{"formula": "ionizing collision of an electron with a free GeBrI2 molecule producing GeI2 + Br⁺ + 2e", "xc": "ωB97M-V//ωB97X-D3(BJ)", "remark": "not checked against measurements", "thermodynamic threshold (T = 0 K) [eV]": 13.28}
{"formula": "diamond cubic Si", "sg": "Fd-3m", "case": "S on Si's site next to interstitial O, charge +1, spin 1/2, about C1 symmetry, nucleus: Si with 4 Si at 2.35 to 2.36 Å, 5.78 Å from the atom with the most spin", "xc": "r²SCAN on HSE06 geometries", "remark": "the isotropic part lacks core polarization", "isotropic hyperfine interaction with the ²⁹Si nucleus [MHz]": -27.9, "axial component b of the ²⁹Si hyperfine tensor (A∥ = a + 2b) [MHz]": -1.85}
{"formula": "SiCl2N(CH3)2 surface species on an WSi2(112) slab (tetragonal, Si-terminated)", "xc": "optB88-vdW//rev-vdW-DF2", "remark": "the same calculation in rev-vdW-DF2 missed its lab check", "formation energy against CH4(g), NH3(g), SiH4(g), HCl(g) and H2(g) [eV]": -2.09}
{"formula": "reaction Ru(C2H5)Cp(CO)2(g) + 2 H2(g) → Ru(s) + 7/2 C2H4(g) + 2 CO(g)", "xc": "r²SCAN+rVV10//rev-vdW-DF2", "remark": "this method missed its lab check, putting depositions too far uphill", "electronic reaction energy ΔEr [eV]": 2.76, "free energy of reaction, ΔGr, at 200 °C and a partial pressure of 1 bar for each gas [eV]": 0.68, "free energy of reaction, ΔGr, at 300 °C and a partial pressure of 1 bar for each gas [eV]": 0.24, "free energy of reaction, ΔGr, at 400 °C and a partial pressure of 1 bar for each gas [eV]": -0.19}
{"formula": "monoclinic hafnium oxide", "case": "copper dopant on a hafnium site, net spin 2 μB at charge +1 and 1 μB at charge 0", "xc": "HISS", "remark": "the same atoms are lower as another defect; the spin is unsure; the host itself traps this carrier about as well; this method missed its lab check", "(+/0) thermodynamic transition level above the valence band edge [eV]": 0.87, "(+/0) thermodynamic transition level below the conduction band edge [eV]": 5.71}
{"formula": "O-site Cl in amorphous In-Zn mixed oxide ([In]:[Zn] = 1:5)", "case": "charge -1, as a chloride ion, with two electrons trapped near it, with Cl bonded to Zn at 2.29 Å, Zn at 2.44 Å, Zn at 2.49 Å, In at 2.84 Å", "xc": "r2SCAN", "remark": "a learned potential made the glass; in a larger cell the conduction band may take its electrons", "highest harmonic frequency from a partial Hessian of the defect atoms only [1/cm]": 252, "atoms-in-molecules (AIM) charge on that chlorine atom [e]": -0.67}
{"formula": "initially bare Si0.5Ge0.5(100), with buckled dimers (p(2×2)), after adsorbing 4.9 HCl per nm²", "case": "1.23 nm² cell", "xc": "r²SCAN+rVV10", "remark": "a rebuilt layer, which a real surface needn't reach; one random arrangement of the alloy", "average Bader charge, before surface modification, on surface Ge atoms that receive 1 added H [e]": -0.01, "avg. Bader partial charge, surface Ge carrying 1 added H, after modification [e]": 0.23, "mean length of the intact back bonds to Ge, Si before the modification (surface Ge bonded to 1 H of the added atoms) [Å]": 2.496, "mean length of the intact back bonds to Ge, Si after the modification (surface Ge bonded to 1 H of the added atoms) [Å]": 2.425}
{"formula": "silanol-terminated SiO2 (α-cristobalite, (101) face) with 4.9 single ≡Si–OH sites per nm²", "case": "Al atom (in C12H31AlN3; bonded to 3 N, and to O of the surface) of reacted Al(NEt2)3 (turned into C12H31AlN3 (with H from the slab, on O)), coverage 0.61 per nm²", "xc": "r²SCAN ΔSCF on r²SCAN+rVV10 geometries", "remark": "its lab check passed, but had no case like this; its calibration, in a metal, may not carry over; other products may be lower", "Al 2p3/2 BE (vs. E_vac of the adsorbate-free surface, one-point calibration to experiment) [eV]": 79.12}
{"formula": "Al(CH3) on Al/Ni-terminated NiAl(110)", "xc": "optB88-vdW//rev-vdW-DF2", "remark": "the same calculation in rev-vdW-DF2 missed its lab check", "formation energy w.r.t. Al(s) + CH4(g) + H2(g) [eV]": -0.39}
{"formula": "gas-phase silylation MoCp(CO)2(NO) + SiH4 → Mo(SiH3)(CO)2(NO) + CpH", "xc": "PW6B95-D3(BJ)//ωB97X-D3(BJ)", "remark": "not checked against measurements; the saddle lies below the separated products", "ΔH‡(298 K) relative to separated reactants on the singlet surface [kJ mol⁻¹]": 226.5}
{"formula": "2H-molybdenum diselenide", "sg": "P63/mmc", "case": "antimony dopant on a molybdenum site, with the pure elements as reservoirs", "xc": "r²SCAN+rVV10 with HSE06 band edges", "remark": "not checked against measurements", "defect formation energy at mid-gap [eV]": 4.55, "equilibrium charge state for a mid-gap Fermi level [e]": -1}
{"formula": "monoclinic gallium oxide", "case": "manganese dopant on a gallium site, charge +1, spin 3/2, on the Ga site with 6 O at a mean 2.00 Å, about Cs symmetry, nucleus: Ga with 6 O at 1.92 to 2.13 Å, 3.06 Å from the atom with the most spin, mean of 2 alike", "xc": "HSE06", "nuclear quadrupole coupling constant (NQCC) of gallium-69 [MHz]": 16.0, "EFG asymmetry parameter η": 0.63, "spin-up minus spin-down electron count in the atom's Voronoi cell [electrons]": 0.005, "net s-electron spin within the atom's projector augmented-wave sphere [electrons]": 0.003, "p-projected spin magnetization within the atom's PAW sphere [electrons]": 0.003}
{"formula": "IGZO", "sg": "P2/m", "case": "pair made of a gallium monovacancy and an oxygen monovacancy, Ga and Zn ordered in rows, charge 0, spin 1/2, on the O site with 2 Ga and 2 Zn at a mean 1.99 Å, about C1 symmetry, nucleus: Ga with 5 O at 1.88 to 2.12 Å, 3.86 Å from the atom with the most spin", "xc": "r²SCAN on HSE06 geometries", "nuclear quadrupole coupling constant (NQCC) of gallium-69 [MHz]": 13.0, "spin-up minus spin-down electron count in the atom's Voronoi cell [electrons]": 0.001}
{"formula": "amorphous In-Zn oxide (In:Zn = 1:3)", "case": "In atom (with a share of the trapped electrons; neighbours O at 2.09, 2.22, 2.28 and 2.34 Å; nearest metal In at 2.88 Å; 2.95 Å from the defect) at interstitial H (charge -1; as a hydroxyl; nearest metals Zn at 2.3 Å, Zn at 2.3 Å, Zn at 2.4 Å, Zn at 2.5 Å and Zn at 2.7 Å)", "xc": "LAK on r²SCAN geometries", "remark": "such values missed their lab check, which had only other elements; a learned potential made the glass; it may ionize in a larger cell; metals trap two of the electrons, and in HSE06 such forms are almost never as stable as charge +1; includes a lasting rearrangement of the glass", "nuclear quadrupole interaction constant C_Q(¹¹⁵In) [MHz]": -317, "EFG asymmetry parameter η": 0.48}
{"formula": "the gas-phase dissociative ionization e⁻ + HfEtCl → HfEt + Cl⁺ + 2 e⁻", "xc": "r²SCAN-D4//ωB97X-D3(BJ)", "remark": "not checked against measurements; the spin-orbit correction may lower a closed shell slightly too much", "thermodynamic threshold (T = 0 K) [eV]": 18.42}
{"formula": "H-segregated Ru(0001)/TaN(0001) coincidence interface, with TaN in the WC prototype and Ta-terminated", "case": "one solute atom per 1.01 nm², matched at 16:13 surface cells, rotated by 13.9°, TaN strained by 2.2% and 2.2%", "xc": "r2SCAN", "remark": "not checked against measurements; an idealized interface, with no sites tried inside the TaN", "minimum segregation energy over all sites, relative to an interstitial site in bulk Ru (negative if bound) [eV]": -0.55}
{"formula": "the aqueous equilibrium [Cu(H2O)4]⁺ ⇌ [Cu(OH)(H2O)] + 2 H2O + H⁺", "xc": "ωB97M-V/SMD//B3LYP-D4 with no outer waters and a literature proton hydration energy", "remark": "this method missed its lab check; the method's mean absolute error on like measurements is 4.1 log units", "pK_a at 25 °C": 5.5, "standard Gibbs energy of reaction (ΔrG°) at 25 °C [kJ mol⁻¹]": 31.3}
{"formula": "Ti(HF)(NH)F3* fragmentation step giving Ti(NH)F3* + HF* on a TiN(100) slab with an N/Ti mixed termination", "xc": "harmonic transition-state theory on rev-vdW-DF2", "remark": "this method missed its lab check on barriers; freeing the products takes more than this barrier; a reactant or product has no intact minimum", "decadic logarithm of the forward rate coefficient in s⁻¹ at 200 °C": 10.1, "decadic logarithm of the forward rate coefficient in s⁻¹ at 300 °C": 10.6, "decadic logarithm of the forward rate coefficient in s⁻¹ at 400 °C": 11.0}
{"formula": "vanadium-for-hafnium substitution in an isolated 1T-phase HfSe2 monolayer", "xc": "HSE06", "remark": "such sites, shapes and spins missed their lab check", "total spin magnetization for charge state -1 [Bohr magnetons]": 2, "distance from V to the nearest Se atom, charge state q = -1 [angstrom]": 2.62, "atomic charge of V by Bader partitioning, total charge -1 [e]": 1.47, "total spin magnetization for charge state -2 [Bohr magnetons]": 3, "distance from V to the nearest Se atom, charge state q = -2 [angstrom]": 2.69, "atomic charge of V by Bader partitioning, total charge -2 [e]": 1.25}
{"formula": "amorphous hydrogenated silicon with 10 at.% hydrogen content (simulated as H12Si108)", "case": "one HF molecule, at one cell's lowest site, centred 2.64 Å from the nearest atom of the undisturbed glass, closest contact H to Si 2.40 Å", "xc": "PBE0-D3(BJ) on r²SCAN+rVV10 geometries", "remark": "not checked against measurements; a learned potential made the glass; for the intact gas, which may also react with the glass", "incorporation energy relative to the isolated gas species (negative if bound) [eV]": -0.31}
{"formula": "fourth transition state in the aqueous cleavage of the Si-Sn bond of SiF3-SnH3 (a cluster model of SiGeSn) by HF", "case": "3 further explicit waters, etchant at 1 mol/L, associative path; at this point: H transfer", "xc": "ωB97M-V/SMD//B3LYP-D4", "intrinsic atomic orbital (IAO) charge on the Si center [e]": 2.10, "IAO-derived partial atomic charge on the Sn being displaced [e]": 0.12}
{"formula": "Co occupying Si sites at the (011) twin plane in C54 TiSi2", "case": "0.88 solute atoms per nm², with a the shortest axis and c the longest", "xc": "r2SCAN", "remark": "the functionals differ on the solute's moment", "Co impurity moment [Bohr magnetons]": 1.48}
{"formula": "SiGe:Al (F-43m, N_Al = 2.2×10²⁰ cm⁻³, 0.926% of Si sites)", "case": "ordered alloy, periodic array of neutral dopants, at the undoped r2SCAN lattice, no spin-orbit coupling", "xc": "LAK on r²SCAN geometries", "remark": "not checked against measurements", "Fermi level penetration into the valence band (rigid bands of the pure host, same hole density) [eV]": 0.134, "DOS at the Fermi level in the rigid-band approximation (undoped host, same hole density) [per eV per cm³]": 2.5e+21}
{"formula": "CH3CHCH2 adsorbed on N-terminated ε-TaN(10-11)", "xc": "detailed balance with unit sticking on r²SCAN+rVV10//rev-vdW-DF2", "remark": "the same calculation in rev-vdW-DF2 missed its lab check on binding energies", "log10 k_des (s⁻¹) at 200 °C": -7.0, "log10 k_des (s⁻¹) at 300 °C": -2.6, "log10 k_des (s⁻¹) at 400 °C": 0.4}